First-principles data

r²SCAN predicts that SiSn in P3m1 has a bulk modulus B_0 of 63 GPa.

MEAM (force field) predicts that Fe3MnNi8 in C2/m has a bulk modulus B_0 of 179 GPa.

MACE-MPA-0 (machine-learned potential) predicts that tetragonal IrCo2Pd2 in P4/n, #85 has a bulk modulus B_0 of 201 GPa.

PET-MAD-S 1.6 (machine-learned potential) predicts that tetragonal Sc2ZnSb4 in P-4m2, #115 has a bulk modulus B_0 of 62 GPa.

PET-OMat-S (machine-learned potential) predicts that Cu3AsTe4 in Pm has a bulk modulus B_0 of 50 GPa.

GGA-PBEsol predicts that LaCo2Zn2 in I4/mmm (on the lattice of LaPt2Zn2) has a bulk modulus B_0 of 33 GPa.

HSE predicts that cubic LaNi4Ag in F-43m, #216 has a bulk modulus B_0 of 126 GPa.

HSE gives triclinic HgGaAlSe3Te in P1, #1 a bulk modulus B_0 of 34 GPa.